Calculated properties

crystal & space group & system & theory & result \\
\hline
Sc$_{3}$Al$_{2}$GaN$_{6}$ & C2/m & - & DFT (r2SCAN) & calculated E$_{g}$ 1.19 eV \\
TlBiSSe (100) & C2/m & 15.1 Å thick film & rev-vdW-DF2 & electron affinity (EA) 3.65 eV \\
SrZrIn$_{6}$ & P4/mmm & In-site Al (next to 8 In, 2 Sr and 2 Zr), doped with 16.7% aluminum & rVV10 & average DOS within approximately ±0.4 eV of the Fermi level 0.493 states/eV per atom \\
ZrTi$_{3}$Si$_{8}$ & Amm2 & Si-site Ge (next to 2 Si and 4 Ti), doped with 6.25% germanium & DFT (r2SCAN) & average DOS within approximately ±0.4 eV of the Fermi level 0.269 states/eV per atom \\